First-principles data

crystal	symmetry	method	mass density [g/cc]	decomposition energy (negative if stable) [meV atom⁻¹]	cohesion energy [eV atom⁻¹]
monoclinic ClOF3	P21/m	r²SCAN+rVV10	2.56	23	1.94